DFT results

At the DFT-r2SCAN level, PtNiGe2 [Pmn21] (-1% biaxial strain in the (001) plane) shows a maximum first-shell Ge–neighbour separation r_max of 2.622 Å and a relative change in the (001) interplanar spacing of 1.281 %.
According to DFT-PBEsol, GeSiW [Cm, No. 8] (-1.2% [100] uniaxial strain) has a maximum first-shell Ge–neighbour separation r_max of 2.695 Å and a mean transverse normal strain of 0.199 %.
According to DFT-PBE, ordered GeS₀.₅Te₀.₅ [Cm, No. 8] (-2.4% [100] uniaxial strain) (remark: doubtful: the result may have an error that comes from the set-up or the analysis) has a maximum first-shell Ge–neighbour separation r_max of 3.170 Å.
According to DFT-PBE, ordered Sn₀.₂₅Si₀.₂₅Ge₀.₅ [Pmm2, No. 25] has a maximum first-shell Ge–neighbour separation r_max of 2.646 Å.
According to DFT-PBE, BaGe [Cmcm, No. 63] (+2% [100] uniaxial strain) has a maximum first-shell Ge–neighbour separation r_max of 2.678 Å and a mean transverse normal strain of -0.597 %.
According to DFT-PBEsol, GeMoO₅ [Pmn2₁, No. 31] (+1.5% [010] uniaxial strain) has a maximum first-shell Ge–neighbour separation r_max of 2.160 Å and a mean transverse normal strain of -0.233 %.
According to DFT-PBEsol, CGe₃Si₃Sn [Amm2, No. 38] (-1% [010] uniaxial strain) has a maximum first-shell Ge–neighbour separation r_max of 2.653 Å.
At the DFT-PBEsol level, Bi₂Ge₂SSeTe₃ [Cm, No. 8] (under 2 GPa pressure) shows a maximum first-shell Ge–neighbour separation r_max of 3.081 Å and a volumetric change of -4.898 %.
At the DFT (LDA) level, Ge₄Ni₃Pt [Pmc2₁, No. 26] (+1.5% [100] uniaxial strain) shows a maximum first-shell Ge–neighbour separation r_max of 2.957 Å and a mean transverse normal strain of -0.574 %.
According to rev-vdW-DF2, Ge₂SSe₃Sn₂ [Pm, No. 6] (-1.2% [100] uniaxial strain) has a maximum first-shell Ge–neighbour separation r_max of 2.655 Å and a mean transverse normal strain of 0.345 %.
According to DFT-PBE, Pd2GeSi [Pmc21] has a maximum first-shell Ge–neighbour separation r_max of 2.893 Å.
According to DFT-PBEsol, CGeSi₂ [Cm, No. 8] (under 16 GPa pressure) has a maximum first-shell Ge–neighbour separation r_max of 2.321 Å and a volumetric change of -10.57 %.
At the DFT-PBEsol level, ordered Si₀.₅Ge₀.₂₅Sn₀.₂₅ [Cm, No. 8] (+1% biaxial strain parallel to (001)) shows a maximum first-shell Ge–neighbour separation r_max of 2.648 Å and a relative change in the (001) interplanar spacing of -0.370 %.
At the DFT-PBEsol level, SnSi3C2Ge2 [Pmm2] (+0.75% uniaxial strain along [010]) shows a maximum first-shell Ge–neighbour separation r_max of 2.438 Å and a mean transverse normal strain of -0.224 %.
At the rev-vdW-DF2 level, ordered GeS₀.₅Se₀.₅ [P2₁/m, No. 11] (+2.4% biaxial strain parallel to (001)) shows a maximum first-shell Ge–neighbour separation r_max of 2.608 Å and a relative change in the (001) interplanar spacing of -1.108 %.
At the DFT-PBE level, CoGeNiSi [P2₁, No. 4] (-1% biaxial strain parallel to (001)) shows a maximum first-shell Ge–neighbour separation r_max of 2.861 Å and a relative change in the (001) interplanar spacing of 1.170 %.
At the DFT-PBEsol level, ordered Si₀.₅Ge₀.₅ [Pmma, No. 51] (-1% biaxial strain parallel to (100)) shows a maximum first-shell Ge–neighbour separation r_max of 2.428 Å and a relative change in the (100) interplanar spacing of 0.512 %.
At the DFT-PBEsol level, C₅GeSi₅Sn [Pm, No. 6] (+2% biaxial strain parallel to (001)) shows a maximum first-shell Ge–neighbour separation r_max of 2.478 Å and a relative change in the (001) interplanar spacing of -0.925 %.
At the DFT-PBE level, GeSi2O6 [C2] (-0.5% biaxial strain in the (001) plane) shows a maximum first-shell Ge–neighbour separation r_max of 1.754 Å and a relative change in the (001) interplanar spacing of 0.183 %.
At the DFT-PBEsol level, Y2GeSiO7 [C2/m] (-2% uniaxial strain along [100]) shows a maximum first-shell Ge–neighbour separation r_max of 1.752 Å and a mean transverse normal strain of 0.874 %.
According to PBE+D3(BJ), Sn2GeSe6 [C2/m] (+2.4% biaxial strain in the (001) plane) has a maximum first-shell Ge–neighbour separation r_max of 2.652 Å and a relative change in the (001) interplanar spacing of -1.817 %.
At the DFT-PBEsol level, SnGeSi6 [Pm] (+1.5% uniaxial strain along [010]) shows a maximum first-shell Ge–neighbour separation r_max of 2.568 Å and a mean transverse normal strain of -0.353 %.
At the DFT-PBEsol level, ordered Ge₀.₂₅Si₀.₇₅O₂ [P2/m, No. 10] (+3% biaxial strain parallel to (001)) shows a maximum first-shell Ge–neighbour separation r_max of 1.936 Å and a relative change in the (001) interplanar spacing of -2.673 %.
According to DFT-PBEsol, W3GeSi5 [Cm] (-1% biaxial strain in the (010) plane) has a maximum first-shell Ge–neighbour separation r_max of 2.643 Å and a relative change in the (010) interplanar spacing of 0.364 %.
According to DFT-r2SCAN, Sc2GeHfO7 [Cm] (-1% biaxial strain in the (001) plane) has a maximum first-shell Ge–neighbour separation r_max of 1.794 Å and a relative change in the (001) interplanar spacing of 0.944 %.
According to DFT-PBEsol, CoGePd₃Si₃ [Pm, No. 6] (+1% biaxial strain parallel to (001)) has a maximum first-shell Ge–neighbour separation r_max of 2.551 Å and a relative change in the (001) interplanar spacing of -1.047 %.
According to DFT-r2SCAN, Ge₂Pt [Pnnm, No. 58] (-2% biaxial strain parallel to (001)) has a maximum first-shell Ge–neighbour separation r_max of 2.517 Å and a relative change in the (001) interplanar spacing of 4.093 %.
At the DFT-PBEsol level, ordered Ge₀.₅Si₀.₅O₂ [C222₁, No. 20] (-1% [001] uniaxial strain) shows a maximum first-shell Ge–neighbour separation r_max of 1.761 Å and a mean transverse normal strain of 0.088 %.
According to DFT-PBE, ordered Sn₀.₄Ge₀.₆Te [Cm, No. 8] (+2.4% biaxial strain parallel to (001)) (remark: doubtful) has a maximum first-shell Ge–neighbour separation r_max of 3.441 Å.
According to DFT-r2SCAN, SnSi3Ge4 [Cm] (-0.75% biaxial strain in the (100) plane) has a maximum first-shell Ge–neighbour separation r_max of 2.592 Å and a relative change in the (100) interplanar spacing of 0.225 %.
At the DFT-PBE level, GeN₈Si₂Sn₃ [C2, No. 5] (+1.6% [010] uniaxial strain) shows a maximum first-shell Ge–neighbour separation r_max of 1.917 Å and a mean transverse normal strain of -0.663 %.
According to DFT-r2SCAN, ordered Si₀.₅Ge₂.₅P₄ [Pm, No. 6] (under 1.5 GPa pressure) has a maximum first-shell Ge–neighbour separation r_max of 2.355 Å and a volumetric change of -2.319 %.